Computed values

HSE06 hybrid DFT predicts that Tl₂HgThBr₆ (R3, no. 146) has a calculated energy gap of 4.0 eV. r2SCAN meta-GGA gives LaScPd2Si2 (P-3m1) a real permittivity ε′ at 633 nm of 3.2 and an imaginary part of the dielectric function at 633 nm of 13. r2SCAN+rVV10 predicts that the 237Np Mössbauer resonance in K₂CeNpTe₄ (P2/m, no. 10) has a neptunium isomer shift referenced to NpAl₂ of 25 mm/s. r2SCAN+rVV10 shifted to the HSE06 gap gives K₂PmScSe₄ (P2/m, no. 10) a refractive index at 589 nm normal to the ab plane of 2.39, a refractive index along the b axis at 589 nm of 2.63 and a refractive index along the a axis at 589 nm of 2.64. r2SCAN+rVV10 gives Cs₃Rb₃BaI₈ (R3̄m, no. 166) a shortest Ba–I distance of 3.45 Å, a shortest Rb–I distance of 3.66 Å and a shortest Cs–I distance of 3.82 Å. r2SCAN+rVV10 predicts that Rb₂AgVS₄ (Fddd, no. 70) has a Pugh ratio (K/G) of 2.24, a longitudinal acoustic velocity of 3.14 km s⁻¹, a shear sound velocity of 1.66 km s⁻¹, a Debye-averaged speed of sound of 1.86 km s⁻¹, a Debye temperature of 183 K and a minimum lattice thermal conductivity of 0.40 W/(m·K). r2SCAN meta-GGA gives La2Bi2Ti3O12 (Fmm2) a rigidity modulus of 67.3 GPa, an elastic modulus (E) of 165 GPa, a Poisson ratio (ν) of 0.22, a calculated density of 7.01 g/cm3, a hydrostatic bulk modulus of 96.7 GPa and a universal anisotropy of 0.47. r2SCAN meta-GGA gives YAgGe₂S₆ (C2/c, no. 15) a formation enthalpy of -0.8 eV per atom. r2SCAN meta-GGA predicts that V2CSb (R-3m) has a mean Bader atomic volume of vanadium of 9.6 Å^3, a mean Bader atomic volume of carbon of 11.9 Å^3 and a mean Bader atomic volume of antimony of 24.0 Å^3. r2SCAN meta-GGA predicts that Mg₇Ga₅Sn (Imm2, no. 44) has an unscreened Drude plasma energy of 5.45 eV, a minimum principal-axis bare plasma energy ħω_p,min of 4.24 eV, an energy of the lowest plasmon mode of 12.75 eV, a −ε′/ε″ (633 nm) of 1.6, a solar-weighted absorptance of an optically thick sample of 16 % and a visible light transmission (VLT) through a 10 nm film of 15 %. r2SCAN+rVV10 predicts that Y₂IrTe (R3m, no. 160) has a mean Bader charge on yttrium atoms of 1.73 e, a mean Bader charge on iridium atoms of -2.16 e and a mean Bader charge on tellurium atoms of -1.30 e. r2SCAN meta-GGA predicts that Y5NiRh4 (P4/mmm) has a L* (CIELAB colour) of 71, an a* of 8, a CIELAB b* of 9 and a C* value in CIELAB color space of 12.